Calculated properties

Task: estimate the r2SCAN result for Cu₅PdBaP₂ [P4/mmm].
Answer: maximum ρλ over the transport axes 47.2 ×10⁻¹⁶ Ω m²

Q: What does r2SCAN give for Ag₃BaSi [P4/nmm]?
A: The maximum ρλ over the transport axes is 29.0 ×10⁻¹⁶ Ω m².

Q: What does r2SCAN+rVV10 give for Y₈GeTe₄Se₃ [R3̄m]?
A: The maximum ρλ over the transport axes is 43.1 ×10⁻¹⁶ Ω m².

Task: estimate the r2SCAN result for BaPdAg2Ga4 [R-3m].
Answer: maximum ρλ over the transport axes 57.6 ×10⁻¹⁶ Ω m²

Task: estimate the r2SCAN result for Zn₅Au₅Cu₂ [C2/m].
Answer: maximum ρλ over the transport axes 11.4 ×10⁻¹⁶ Ω m²

Q: What does r2SCAN give for Sn₃GaIn₂ [Cmmm]?
A: The maximum ρλ over the transport axes is 11.0 ×10⁻¹⁶ Ω m².

Q: What does r2SCAN give for Al₂TaSc [Pmmm]?
A: The maximum ρλ over the transport axes is 15.7 ×10⁻¹⁶ Ω m².

Task: estimate the r2SCAN result for SnPdSr₄ [C2/c].
Answer: maximum ρλ over the transport axes 51.8 ×10⁻¹⁶ Ω m²

Task: estimate the r2SCAN result for SnIr₂LaSb [P4/nmm].
Answer: maximum ρλ over the transport axes 36.9 ×10⁻¹⁶ Ω m²

Task: estimate the r2SCAN result for SnAlZn₂Au₄ [R3̄m].
Answer: maximum ρλ over the transport axes 9.74 ×10⁻¹⁶ Ω m²

Q: What does r2SCAN give for ZnAu₄Mg₃ [P4/mmm]?
A: The maximum ρλ over the transport axes is 11.9 ×10⁻¹⁶ Ω m².

Task: estimate the r2SCAN+U result for BiMgNi2O6 [R3].
Answer: maximum ρλ over the transport axes 44.6 ×10⁻¹⁶ Ω m² and charge-current spin polarization Pj 100 %

Q: What does r2SCAN give for La2AuSi [P21/m]?
A: The maximum ρλ over the transport axes is 25.2 ×10⁻¹⁶ Ω m².

Q: What does r2SCAN give for Cu₂CsSe₂ [I4/mmm]?
A: The maximum ρλ over the transport axes is 141 ×10⁻¹⁶ Ω m².

Task: estimate the r2SCAN result for Sr6CuAg3 [P21/m].
Answer: maximum ρλ over the transport axes 37.7 ×10⁻¹⁶ Ω m²

Q: What does r2SCAN give for AlW₃V₂ [C2/m]?
A: The maximum ρλ over the transport axes is 22.6 ×10⁻¹⁶ Ω m².

Task: estimate the r2SCAN result for AlGa₄Ba₂ [P2₁/m].
Answer: maximum ρλ over the transport axes 57.8 ×10⁻¹⁶ Ω m²

Q: What does r2SCAN give for CaScPd2 [P4/mmm]?
A: The maximum ρλ over the transport axes is 11.7 ×10⁻¹⁶ Ω m².

Task: estimate the r2SCAN result for Mg2PtGa [P63/mmc].
Answer: maximum ρλ over the transport axes 35.2 ×10⁻¹⁶ Ω m²

Q: What does r2SCAN give for SrZn2Sn2 [P4/nmm]?
A: The maximum ρλ over the transport axes is 139 ×10⁻¹⁶ Ω m².

Task: estimate the r2SCAN result for Sr5In4Ga [P4/mmm].
Answer: maximum ρλ over the transport axes 17.2 ×10⁻¹⁶ Ω m²

Q: What does r2SCAN give for Al₅CuFe₄ [P4/mmm]?
A: The maximum ρλ over the transport axes is 83.1 ×10⁻¹⁶ Ω m².

Q: What does r2SCAN give for Al₅Cu₂Ca [Immm]?
A: The maximum ρλ over the transport axes is 19.7 ×10⁻¹⁶ Ω m².

Task: estimate the r2SCAN result for Sc6NiRu5 [Immm].
Answer: maximum ρλ over the transport axes 11.1 ×10⁻¹⁶ Ω m²